Calculated properties

formula & symmetry & case & theory & result \\
\hline
NiIrPt₆ & #139 & - & DFT (r2SCAN) & principal EFG component Vzz at the Ir site -5.41 ×10²¹ V/m²; Ir quadrupolar asymmetry parameter ηQ 0.00 \\
HgTcO₄Cl & #12 & - & r²SCAN+rVV10 & principal EFG component Vzz at the Hg site -42.8 ×10²¹ V/m²; Hg quadrupolar asymmetry parameter ηQ 0.04; Hg NQCC (absolute value) 401 MHz; highest nuclear quadrupole resonance frequency of mercury 200 MHz \\
VPd4Au & Pmmm & - & DFT (r2SCAN) & Au NQCC (absolute value) 27.4 MHz; highest nuclear quadrupole resonance frequency of gold 14.6 MHz \\
MnCu₃Au₂ & #70 & - & DFT (r2SCAN) & Au NQCC (absolute value) 33.2 MHz; highest nuclear quadrupole resonance frequency of gold 16.8 MHz \\
FeIr₂Pt & #119 & - & r²SCAN + spin-orbit coupling & iron orbital moment m_orb for S ∥ c 0.082 μB; platinum orbital moment m_orb for S ∥ c 0.036 μB; m_orb(Fe) for M ∥ a 0.089 μB; m_orb(Pt) for M ∥ a 0.035 μB \\
dirubidium tungstate (Rb₂WO₄) & #12 & fluorine replacing oxygen (F_O), site multiplicity 4, Wyckoff letter i, coordinates 0.41, 0, 0.65 & r²SCAN with HSE06 band edges & classical barrier ΔEb for non-radiative hole capture in the 0 charge state 0.86 eV \\
C6H10GdN3O11P2 & C2/c & - & r²SCAN + spin-orbit coupling & magnetic anisotropy constant K 0.030 MJ/m³; magnetic anisotropy energy (MAE) 0.065 meV per magnetic atom \\
B-type Sc2O3 & C2/m & interstitial Sc, in the growth that favours it most & r²SCAN with HSE06 band edges & E_form (EF at midgap) -1.36 eV \\